DFT results

DFT (r2SCAN) gives B2 Ce1 Rh3 (space group No. 191) a theoretical density of 9.78 g/cm3, a formation energy with respect to competing phases of -17 meV per atom, an energy of cohesion of 6.21 eV atom⁻¹ and a total DOS at the Fermi energy of 0.50 per eV per atom. r2SCAN+U predicts that Cs1 Mn1 O4 V1 (space group No. 1) has a theoretical density of 3.43 g/cm3 and a formation energy with respect to competing phases of 60 meV per atom. DFT (r2SCAN) gives Li1 N1 (space group No. 47) a theoretical density of 1.93 g/cm3, a formation energy with respect to competing phases of -84 meV per atom, an energy of cohesion of 3.57 eV atom⁻¹ and a total DOS at the Fermi energy of 0.20 per eV per atom. r2SCAN+rVV10 predicts that Bi3 Te10 Tl5 Tm2 (space group No. 63) has a theoretical density of 7.88 g/cm3 and a formation energy with respect to competing phases of 13 meV per atom.